First-principles data

crystal & case & method & remark & log10 of the equilibrium site occupancy (fraction of sites) by the intact molecule at 250 °C, neglecting reactions \\
\hline
methylated amorphous SiO$_2$ with 2.8 Si-CH$_3$/nm² and 1.4 OH/nm² (model of SiOCH) & tricarbonyl(trimethylenemethane)ruthenium adsorbed on a full inhibitor layer of 1,3-dimethylimidazol-2-ylidene (bound by IMe + H* → C5H9N2*; 0.7 per nm²), 1.45 nm² surface unit cell, gas-phase pressure of 10 Pa & transition-state theory on rev-vdW-DF2//r2SCAN+rVV10 & not checked against measurements; one patch of a glass that a learned potential made; the slab may have a lower form; with estimated vibrations & -9.9 \\